Calculated properties

When strontium mercury fluoride (Sr2HgF6) (#189) is calculated with r2SCAN+rVV10, the computed band gap is 3.9 eV. We ran r²SCAN on titanium silicide (TiSi) (#123) and found that its density is 4.41 g/cm³, its energy above competing phases is 276 meV/atom, its cohesive energy is 5.20 eV/atom and its states at Fermi level is 0.48 per eV per atom. Experimentally, TiSi (Pnma) has a density of 4.21 g/cm³ (X-ray).